First-principles data

According to PBEsol+SOC, a neutral vacancy on the Hf sublattice in half-Heusler HfRuSb (vs. pure elements, 24 atoms/cell) has a ΔE_f of 2.9 eV.

According to LDA, a neutral In vacancy in La7In (space group Fm-3m) (32-atom cell, La-rich) (remark: doubtful: it includes the strain energy of another functional's geometry) has a ΔE_f of 1.0 eV.

At the LDA level, a sheet of WV3Se8 (space group Cm) (2 layers) (remark: doubtful) shows a work function Φ of 5.7 eV.

According to TM, a neutral vacancy on the Ga sublattice (site 6 of 7) in Ga7P3As3Sb (space group Cm) (vs. pure elements, 42 atoms/cell) (remark: doubtful: it includes the strain energy of another functional's geometry) has a ΔE_f of 3.1 eV.